Calculated properties

Crystal	Space group	Method	Remark	Energy of mixing ΔE$_{mix}$ (reference states: SnSe and SnS, both in space group Fm$\bar{3}$m) [meV per atom]
ordered SnSe$_{0.5}$S$_{0.5}$	P4/mmm	DFT-LDA	doubtful: the cell and its end members may not have kept one structure	13.73